Relaxed structures from a DFT study of these cases:
- the reaction Ga(PMe3)* + PMe3(g) → Ga(PMe3)2* at a top Ga atom (originally bonded to 5 F) on amorphous GaF3
- the reaction Ga(PMe3)2* + 3 F* → Ga vacancy + GaF3(PMe3)2(g) at a top Ga atom (originally bonded to 5 F) on amorphous GaF3
- the reaction Ga* + 3 F* → Ga vacancy + GaF3(g) at a top Ga atom (originally bonded to 5 F) on amorphous GaF3
- the reaction Ga* + 3 F* + 2 PMe3(g) → Ga vacancy + GaF3(PMe3)2(g) at a top Ga atom (originally bonded to 5 F) on amorphous GaF3
- the vacancy left by removing a top Ga atom (originally bonded to 5 F) and 3 F on amorphous GaF3
- a top Ga atom (originally bonded to 5 F) carrying 1 PMe3 on amorphous GaF3
- a top Ga atom (originally bonded to 5 F) carrying 2 PMe3 on amorphous GaF3

They can include metastable forms and reference structures, such as a clean host or a free molecule. Learned potentials proposed many of the starting structures, and made any amorphous part.

A slab (C6F72Ga24H18P2), relaxed in r2SCAN+rVV10 with the first 37 atoms held:
122
Lattice="11.8 0 0 0 11.8 0 0 0 30" pbc="T T F"
F 5.499 10.3 6
F 2.721 4.565 6.251
F 8.123 4.655 6.911
F 0.906 1.278 6.956
F 5.497 5.391 7.026
F 10.036 0.454 7.3
F 3.39 7.111 7.346
F 7.75 7.463 7.412
Ga 3.699 5.171 7.524
F 10.577 3.028 7.555
Ga 5.578 10.918 7.602
F 7.37 11.511 7.599
F 5.22 0.968 7.843
Ga 7.06 5.948 7.872
F 0.721 6.88 7.936
F 3.733 10.646 8.024
Ga 11.488 1.407 8.189
F 8.195 2.291 8.338
F 4.308 3.477 8.263
Ga 9.163 3.945 8.331
F 10.085 5.64 8.307
F 1.759 9.291 8.547
Ga 8.721 0.465 8.625
Ga 2.305 7.481 8.839
F 2.752 1.047 8.898
F 10.232 8.165 8.928
F 5.935 9.578 8.884
F 2.911 5.622 9.138
F 5.808 6.727 9.138
F 9.158 10.447 9.086
Ga 2.246 11.035 9.052
F 0.512 11.544 9.05
Ga 4.396 1.905 9.258
F 7.716 4.903 9.253
Ga 11.276 6.661 9.362
F 0.51 2.511 9.515
F 10.194 1.097 9.606
F 3.763 8.164 9.834
F 0.278 5.077 9.897
F 9.915 3.664 10.011
F 4.73 0.195 10.197
F 7.715 0.436 10.239
F 5.99 2.303 10.164
F 1.024 7.47 10.226
Ga 5.634 8.215 10.233
Ga 9.254 9.048 10.241
F 7.622 8.186 10.319
F 3.54 2.841 10.629
F 2.761 10.655 10.798
Ga 11.562 3.576 10.898
F 10.12 6.698 10.907
F 10.893 9.106 11.16
F 1.578 1.214 11.429
F 8.031 3.12 11.446
F 5.368 9.673 11.352
F 5.842 4.706 11.539
Ga 7.039 1.536 11.586
F 1.411 3.807 11.753
F 5.428 7.177 11.782
F 8.741 10.042 11.759
F 2.95 6.022 11.88
Ga 4.332 11.184 11.856
F 11.078 2.152 12.02
F 11.026 11.37 12.088
F 6.102 0.06 12.313
Ga 2.709 2.588 12.289
F 10.773 4.587 12.292
F 8.337 5.703 12.464
F 3.819 1.071 12.583
Ga 4.63 5.608 12.651
F 2.229 8.492 12.654
Ga 0.373 0.855 12.837
F 8.514 0.971 12.778
Ga 7.276 4.208 12.823
F 0.179 6.896 12.775
F 6.2 2.534 12.934
Ga 10.171 6.274 12.858
Ga 10.337 9.794 12.863
F 3.81 3.854 13.084
F 9.582 8.1 13.16
F 1.555 11.273 13.262
F 3.867 10.316 13.387
Ga 1.962 6.707 13.453
H 6.694 9.949 13.525
F 1.58 2.084 13.725
F 6.054 5.196 13.886
F 3.884 6.633 14.007
F 11.792 9.475 13.955
F 8.28 3.46 14.129
Ga 1.961 9.634 14.115
F 1.586 5.175 14.239
F 11.045 0.814 14.305
F 9.455 10.685 14.281
H 5.185 1.023 14.429
H 10.81 3.702 14.517
Ga 8.924 0.757 14.552
F 10.029 5.94 14.584
C 6.665 9.854 14.608
F 1.801 7.903 14.934
H 7.467 9.184 14.918
H 5.696 9.454 14.911
C 5.373 0.593 15.41
P 6.918 11.46 15.399
H 0.206 2.877 15.539
C 11.045 3.386 15.529
F 2.379 10.395 15.645
H 4.544 11.732 15.681
H 5.454 1.409 16.13
P 9.772 2.282 16.148
H 11.077 4.283 16.148
H 8.201 4.06 16.324
H 11.313 0.627 16.961
C 8.516 3.265 16.997
C 7.22 11.038 17.142
H 8.129 10.441 17.225
H 7.652 2.657 17.265
C 10.563 1.266 17.428
H 6.377 10.456 17.518
H 7.321 0.14 17.746
H 9.832 0.645 17.946
H 8.952 3.689 17.903
H 11.052 1.919 18.153

A slab (C6F72Ga24H18P2), relaxed in r2SCAN+rVV10 with the first 37 atoms held:
122
Lattice="11.8 0 0 0 11.8 0 0 0 30" pbc="T T F"
F 5.499 10.3 6
F 2.721 4.565 6.251
F 8.123 4.655 6.911
F 0.906 1.278 6.956
F 5.497 5.391 7.026
F 10.036 0.454 7.3
F 3.39 7.111 7.346
F 7.75 7.463 7.412
Ga 3.699 5.171 7.524
F 10.577 3.028 7.555
Ga 5.578 10.918 7.602
F 7.37 11.511 7.599
F 5.22 0.968 7.843
Ga 7.06 5.948 7.872
F 0.721 6.88 7.936
F 3.733 10.646 8.024
Ga 11.488 1.407 8.189
F 8.195 2.291 8.338
F 4.308 3.477 8.263
Ga 9.163 3.945 8.331
F 10.085 5.64 8.307
F 1.759 9.291 8.547
Ga 8.721 0.465 8.625
Ga 2.305 7.481 8.839
F 2.752 1.047 8.898
F 10.232 8.165 8.928
F 5.935 9.578 8.884
F 2.911 5.622 9.138
F 5.808 6.727 9.138
F 9.158 10.447 9.086
Ga 2.246 11.035 9.052
F 0.512 11.544 9.05
Ga 4.396 1.905 9.258
F 7.716 4.903 9.253
Ga 11.276 6.661 9.362
F 0.51 2.511 9.515
F 10.194 1.097 9.606
F 3.762 8.164 9.834
F 0.278 5.077 9.895
F 9.911 3.665 10.012
F 4.727 0.195 10.198
F 7.718 0.437 10.242
F 5.993 2.301 10.167
F 1.024 7.471 10.226
Ga 5.633 8.215 10.234
Ga 9.253 9.048 10.24
F 7.621 8.185 10.318
F 3.544 2.838 10.633
F 2.758 10.654 10.799
Ga 11.561 3.577 10.897
F 10.117 6.689 10.904
F 10.89 9.098 11.16
F 1.584 1.209 11.427
F 5.363 9.672 11.354
F 8.037 3.119 11.47
Ga 7.04 1.538 11.591
F 5.852 4.701 11.553
F 1.414 3.804 11.746
F 5.433 7.173 11.78
F 8.739 10.038 11.761
F 2.957 6.018 11.879
Ga 4.329 11.185 11.857
F 11.075 2.142 11.999
F 11.024 11.361 12.086
F 6.099 0.06 12.311
Ga 2.708 2.588 12.292
F 10.778 4.58 12.295
F 8.344 5.687 12.487
F 3.815 1.069 12.59
Ga 4.635 5.603 12.653
F 2.23 8.489 12.654
Ga 0.368 0.853 12.822
F 8.514 0.968 12.785
F 0.186 6.892 12.764
F 6.2 2.527 12.946
Ga 7.281 4.196 12.856
Ga 10.181 6.268 12.851
Ga 10.334 9.786 12.866
F 3.81 3.85 13.088
F 9.58 8.09 13.155
F 1.544 11.275 13.273
F 3.859 10.318 13.388
Ga 1.966 6.702 13.451
H 6.73 9.958 13.495
F 1.567 2.084 13.721
F 6.052 5.191 13.899
F 3.89 6.634 14.004
F 11.792 9.463 13.952
Ga 1.958 9.629 14.116
F 8.266 3.441 14.178
F 1.589 5.169 14.233
F 11.023 0.835 14.285
F 9.464 10.677 14.285
H 5.179 0.997 14.433
Ga 8.939 0.76 14.556
F 10.054 5.944 14.582
C 6.672 9.855 14.576
F 1.798 7.896 14.932
H 7.455 9.17 14.9
H 5.69 9.468 14.851
H 10.602 4.04 14.953
C 5.389 0.588 15.418
H 0.101 2.885 15.361
P 6.93 11.45 15.388
F 2.365 10.392 15.648
C 11.009 3.389 15.725
H 4.565 11.736 15.724
H 5.49 1.42 16.116
P 9.776 2.199 16.239
H 8.076 3.845 16.457
H 11.264 4.014 16.585
H 11.36 0.534 16.94
C 8.489 3.098 17.133
C 7.233 10.992 17.123
H 8.138 10.389 17.191
C 10.587 1.114 17.447
H 7.695 2.428 17.462
H 6.388 10.404 17.486
H 7.337 0.078 17.749
H 9.873 0.432 17.909
H 8.931 3.585 18.004
H 11.051 1.724 18.224

A slab (C6F72Ga24H18P2), relaxed in r2SCAN+rVV10 with the first 37 atoms held:
122
Lattice="11.8 0 0 0 11.8 0 0 0 30" pbc="T T F"
F 5.499 10.3 6
F 2.721 4.565 6.251
F 8.123 4.655 6.911
F 0.906 1.278 6.956
F 5.497 5.391 7.026
F 10.036 0.454 7.3
F 3.39 7.111 7.346
F 7.75 7.463 7.412
Ga 3.699 5.171 7.524
F 10.577 3.028 7.555
Ga 5.578 10.918 7.602
F 7.37 11.511 7.599
F 5.22 0.968 7.843
Ga 7.06 5.948 7.872
F 0.721 6.88 7.936
F 3.733 10.646 8.024
Ga 11.488 1.407 8.189
F 8.195 2.291 8.338
F 4.308 3.477 8.263
Ga 9.163 3.945 8.331
F 10.085 5.64 8.307
F 1.759 9.291 8.547
Ga 8.721 0.465 8.625
Ga 2.305 7.481 8.839
F 2.752 1.047 8.898
F 10.232 8.165 8.928
F 5.935 9.578 8.884
F 2.911 5.622 9.138
F 5.808 6.727 9.138
F 9.158 10.447 9.086
Ga 2.246 11.035 9.052
F 0.512 11.544 9.05
Ga 4.396 1.905 9.258
F 7.716 4.903 9.253
Ga 11.276 6.661 9.362
F 0.51 2.511 9.515
F 10.194 1.097 9.606
F 3.763 8.165 9.834
F 0.278 5.077 9.897
F 9.915 3.665 10.011
F 4.728 0.193 10.197
F 7.716 0.435 10.239
F 5.99 2.301 10.164
F 1.024 7.47 10.226
Ga 5.634 8.215 10.234
Ga 9.255 9.049 10.242
F 7.622 8.185 10.318
F 3.539 2.839 10.63
F 2.759 10.656 10.799
Ga 11.561 3.576 10.898
F 10.12 6.697 10.906
F 10.89 9.105 11.164
F 1.578 1.21 11.433
F 8.031 3.12 11.442
F 5.369 9.673 11.352
F 5.84 4.707 11.537
Ga 7.041 1.535 11.587
F 1.412 3.804 11.75
F 5.428 7.176 11.782
F 8.739 10.041 11.761
F 2.95 6.02 11.879
Ga 4.333 11.184 11.855
F 11.076 2.148 12.013
F 11.026 11.368 12.095
F 6.101 0.061 12.312
Ga 2.707 2.587 12.29
F 10.773 4.585 12.292
F 8.336 5.702 12.459
F 3.817 1.07 12.585
Ga 4.629 5.607 12.651
F 2.227 8.489 12.655
Ga 0.369 0.857 12.838
F 8.516 0.973 12.779
Ga 7.276 4.207 12.819
F 0.177 6.894 12.773
F 6.201 2.535 12.933
Ga 10.17 6.273 12.855
Ga 10.331 9.793 12.87
F 3.81 3.852 13.085
F 9.579 8.097 13.163
F 1.548 11.281 13.289
F 3.862 10.317 13.383
Ga 1.96 6.702 13.451
H 6.7 9.963 13.543
F 1.572 2.087 13.726
F 6.056 5.192 13.886
F 3.883 6.629 14.007
F 11.792 9.47 13.955
F 8.288 3.454 14.12
Ga 1.961 9.628 14.118
F 1.584 5.167 14.233
F 11.023 0.832 14.302
F 9.455 10.689 14.283
H 5.184 1.025 14.415
Ga 8.941 0.777 14.553
H 10.778 3.818 14.636
F 10.026 5.931 14.58
C 6.664 9.878 14.626
F 1.792 7.894 14.932
H 7.458 9.204 14.947
H 5.69 9.489 14.927
C 5.383 0.625 15.405
P 6.926 11.489 15.404
H 0.186 2.848 15.512
C 11.05 3.395 15.599
F 2.4 10.375 15.648
H 4.558 11.772 15.705
H 5.471 1.462 16.099
P 9.753 2.301 16.18
H 8.208 4.105 16.304
H 11.158 4.225 16.299
C 8.483 3.302 16.986
H 11.281 0.666 17.062
H 7.598 2.709 17.216
H 8.125 10.484 17.248
C 7.216 11.079 17.152
C 10.5 1.293 17.492
H 6.37 10.498 17.525
H 7.309 0.185 17.751
H 8.891 3.714 17.911
H 9.756 0.659 17.975
H 10.941 1.954 18.241

A slab (C6F72Ga24H18P2), relaxed in r2SCAN+rVV10 with the first 37 atoms held:
122
Lattice="11.8 0 0 0 11.8 0 0 0 30" pbc="T T F"
F 5.499 10.3 6
F 2.721 4.565 6.251
F 8.123 4.655 6.911
F 0.906 1.278 6.956
F 5.497 5.391 7.026
F 10.036 0.454 7.3
F 3.39 7.111 7.346
F 7.75 7.463 7.412
Ga 3.699 5.171 7.524
F 10.577 3.028 7.555
Ga 5.578 10.918 7.602
F 7.37 11.511 7.599
F 5.22 0.968 7.843
Ga 7.06 5.948 7.872
F 0.721 6.88 7.936
F 3.733 10.646 8.024
Ga 11.488 1.407 8.189
F 8.195 2.291 8.338
F 4.308 3.477 8.263
Ga 9.163 3.945 8.331
F 10.085 5.64 8.307
F 1.759 9.291 8.547
Ga 8.721 0.465 8.625
Ga 2.305 7.481 8.839
F 2.752 1.047 8.898
F 10.232 8.165 8.928
F 5.935 9.578 8.884
F 2.911 5.622 9.138
F 5.808 6.727 9.138
F 9.158 10.447 9.086
Ga 2.246 11.035 9.052
F 0.512 11.544 9.05
Ga 4.396 1.905 9.258
F 7.716 4.903 9.253
Ga 11.276 6.661 9.362
F 0.51 2.511 9.515
F 10.194 1.097 9.606
F 3.762 8.165 9.834
F 0.275 5.076 9.897
F 9.911 3.663 10.012
F 4.727 0.195 10.197
F 7.721 0.442 10.245
F 5.991 2.302 10.17
F 1.025 7.47 10.226
Ga 5.633 8.215 10.233
Ga 9.253 9.047 10.239
F 7.62 8.187 10.319
F 3.541 2.836 10.632
F 2.758 10.656 10.8
Ga 11.559 3.575 10.898
F 10.116 6.691 10.903
F 10.895 9.1 11.153
F 1.58 1.21 11.432
F 5.362 9.673 11.351
F 8.038 3.119 11.475
Ga 7.04 1.54 11.594
F 5.849 4.702 11.552
F 1.412 3.804 11.748
F 5.431 7.176 11.78
F 8.746 10.04 11.759
F 2.954 6.019 11.876
Ga 4.329 11.186 11.856
F 11.073 2.142 12.004
F 11.028 11.361 12.088
F 6.099 0.061 12.312
Ga 2.706 2.588 12.293
F 10.774 4.579 12.295
F 8.342 5.693 12.48
F 3.815 1.07 12.591
Ga 4.631 5.607 12.651
F 2.231 8.49 12.653
Ga 0.367 0.855 12.832
F 8.51 0.966 12.797
Ga 10.179 6.267 12.848
F 0.185 6.893 12.76
F 6.2 2.529 12.949
Ga 7.276 4.203 12.855
Ga 10.345 9.78 12.858
F 3.809 3.852 13.087
F 9.581 8.09 13.149
F 1.546 11.278 13.281
Ga 1.963 6.703 13.449
F 3.86 10.317 13.387
H 6.705 9.928 13.465
F 1.565 2.089 13.726
F 6.049 5.206 13.895
F 11.798 9.459 13.95
F 3.884 6.637 14.002
Ga 1.963 9.63 14.116
F 8.255 3.469 14.187
F 1.589 5.17 14.232
F 11.024 0.823 14.294
F 9.47 10.656 14.288
H 5.183 0.974 14.445
C 6.666 9.808 14.545
Ga 8.925 0.715 14.564
F 10.054 5.952 14.581
H 7.464 9.129 14.846
H 5.695 9.401 14.831
F 1.801 7.897 14.932
H 10.519 4.033 14.964
C 5.379 0.534 15.42
H 0.047 2.904 15.35
P 6.918 11.392 15.38
F 2.375 10.387 15.65
C 10.948 3.385 15.727
H 4.548 11.679 15.697
H 5.478 1.345 16.144
P 9.744 2.166 16.241
H 7.965 3.733 16.453
H 11.198 4.008 16.59
H 11.382 0.556 16.94
C 8.436 3.03 17.139
C 7.216 10.905 17.108
H 8.121 10.3 17.168
C 10.579 1.094 17.445
H 7.692 2.329 17.517
H 6.37 10.311 17.457
H 7.319 11.779 17.75
H 9.887 0.375 17.884
H 8.877 3.569 17.98
H 11.003 1.712 18.239
